First-principles data

compound  symmetry  system  observed  method  remark  result
tetragonal SnC9Si2  P-4m2  +3.6% uniaxial strain along [110]  -  PET-MAD-S 1.6 (machine-learned potential)  -  atomic volume 8.7 Å3/atom
trigonal Cu2SrGeSb2  P-3m1  +2% biaxial strain in the (0001) plane, other dimensions held  -  vdW-DF-C09  -  density of electronic states g(E) within roughly 0.2 eV on either side of the Fermi level 0.133 states/eV per atom
orthorhombic Ga2Sr2Se5  Ima2  on the lattice of Sr2In2Se5  -  DFT (PBEsol)  doubtful: the gap is so narrow that the bands may be crossed or inverted  theoretical smallest valence-to-conduction band gap at the same k-point 0.018 eV
tetragonal Rb2TeAt6  I4/m  -  -  DFT (PBEsol)  -  theoretical band gap Eg 1.02 eV
triclinic C8H6O4  P-1  at 2 GPa  -  PBEsol0  -  theoretical smallest valence-to-conduction band gap at the same k-point 4.281 eV
monoclinic TiCsSe2  C2/c  -3% biaxial strain in the (100) plane  -  PBEsol+DMFT  -  largest long-lived d-shell local moment in the paramagnetic state 0.672 μB; max. d-shell μ_inst 1.563 μB; quasiparticle mass enhancement 2.122
tetragonal WTa3O8  I4/mmm  -  -  DFT (PBEsol)  -  formation energy -2.18 eV per atom
monoclinic WHfSiGe  P2_1/m  -  -  PET-OMat-S (machine-learned potential)  doubtful: it relaxed to a cell whose proportions differ from the given one's by over 8%  lowest zone-center optical phonon frequency (negative if imaginary) 77.28 cm⁻¹
S  P3221  +1.5% biaxial strain in the (11-20) plane  unstrained S (Fddd): band gap 2.65 eV (298 K)  B3LYP  -  theoretical band gap Eg 3.55 eV
rhombohedral AlBN2  R3m  on the lattice of GaBN2  -  hybrid DFT (HSE06)  -  lowest zone-center optical phonon frequency (negative if imaginary) 318.4 cm⁻¹
monoclinic Cd6S2Se3Te  Cm  -0.8% biaxial strain in the (001) plane  -  hybrid DFT (HSE06)  -  theoretical band gap Eg 1.22 eV
rhombohedral BiPbCa2O6  R3  -1% biaxial strain in the (10-10) plane  -  DFT (PBEsol)  -  theoretical band gap Eg 0.00 eV